r²SCAN+rVV10 predicts that single Cl atom adsorbed on an a-Al<sub>2</sub>O<sub>3</sub> slab bearing 7.2 OH per square nanometre (adsorbate loading of 0.90 per nm²) (remark: one small patch, and a learned potential made the glass; the surface is metastable, as it has a lower form; a bond of the surface opens) has a shortest bond from adsorbate Cl to surface O of 2.41 Å.
r²SCAN+rVV10 gives atomic Cl adsorbed on hydroxylated rutile SnO2(110), with 4.7 terminal OH and 4.7 bridging OH per nm² (adsorbate loading of 0.78 per nm²) a shortest bond from adsorbate Cl to surface O of 2.33 Å and a shortest hydrogen bond (O-H···Cl, from the surface's H to the acceptor) of 1.98 Å.